Calculated properties

According to r2SCAN+D3(BJ)-ATM+SOC, a (100)-oriented surface of BaIrAs₂ in No. 63 (11.5 Å thick layer) has a WF of 3.33 eV.
At the LDA level, a neutral In vacancy (site 1 of 2) in In2Ga3P4Sb in P1 (30-atom cell) shows a maximum local spin moment of 0.645 μB.
At the r2SCAN+SOC level, Ge substituting for Ga in LaIr2Ga2 in I4/mmm (1 in 10) shows a density of states N(E) averaged over approximately EF ± 0.4 eV of 0.428 states/eV per atom.
According to WC, Ti₄Zn in No. 139 has a density of states N(E) averaged over approximately EF ± 0.4 eV of 1.278 states/eV per atom.
According to WC, a neutral Pt-on-Rh antisite defect (Pt_Rh) in RhPtSi in No. 216 (48 atoms per supercell, pure elements as reference) (remark: doubtful: it includes the strain energy of another functional's geometry) has an E_form of -0.05 eV.
At the SOGGA level, a (110)-oriented surface of Hf₄C₃N in No. 123 (9.2 Å thick layer) (remark: doubtful: it includes the strain energy of another functional's geometry) shows a specific surface energy of 1.98 J m⁻².
According to r²SCAN, a neutral La vacancy in La2Rh4CuSn3 in P-4m2 (30-atom cell) has a density of states N(E) averaged over approximately EF ± 0.4 eV of 0.531 states/eV per atom.
At the BEEF-vdW level, Ti₃Cu₂ in No. 139 shows a density of states N(E) averaged over approximately EF ± 0.2 eV of 1.090 states/eV per atom.
According to rVV10, BiTeSe4 in P-1 has a density of states N(E) averaged over approximately EF ± 0.4 eV of 0.568 states/eV per atom.
At the r²SCAN level, MgHgS₂ in No. 8 shows an enthalpy of formation of -0.92 eV/atom.
According to HSE12s, the (010) surface of La2ZnIrO6 in P21/c (11.5 Å film) (remark: doubtful: this k-mesh is coarse for a metal) has a VBM depth below vacuum of 5.60 eV.
According to HSE06, In replacing Ge (In_Ge) (site 1 of 3) in Sn₃Ge₃Si₁₀ in No. 8 (substituted fraction x = 1/6) (remark: doubtful: it includes the strain energy of another functional's geometry) has a substitution energy of 0.87 eV.